An atomically thin sheet of Hf2S2SeTe (ε_biax = +2.4% in plane) was studied in DFT-PBEsol, where its ionization energy equals 5.03 eV.

A sheet of InCl3 was studied in DFT-PBEsol, where its ionization energy equals 8.13 eV.

An atomically thin sheet of BiTeI (ε_biax = +0.75% in plane) was studied in DFT (LDA) (remark: doubtful), where its ionization energy equals 5.77 eV.

Within rVV10, an atomically thin sheet of In2Bi2As3Br3 (remark: doubtful) is found to have an ionization energy of 5.65 eV.

A sheet of Ge2MoCrTe6 was studied in PW91, where its ionization energy equals 5.13 eV.

An atomically thin sheet of GaP was studied in hybrid DFT (HSE06), where its ionization energy equals 5.81 eV.

An atomically thin sheet of MoS2 (ε_biax = +0.5% in plane) was studied in DFT-PBE, where its ionization energy equals 5.89 eV.

Within DFT-PBEsol, an atomically thin sheet of PtSnSe4 is found to have an ionization energy of 5.45 eV.

Within PBE+D4, a sheet of GaTe is found to have an ionization energy of 5.31 eV.

A sheet of YI3 (on the lattice of BiI3) was studied in LAK, where its ionization energy equals 6.99 eV.

Within hybrid DFT (HSE06), a sheet of CdCl2 (-0.8% biaxial strain in its plane) is found to have an ionization energy of 8.82 eV.

An atomically thin sheet of Sn2Ge2P2IBr (ε_biax = -1.5% in plane) was studied in DFT-PBEsol (remark: doubtful), where its ionization energy equals 5.08 eV.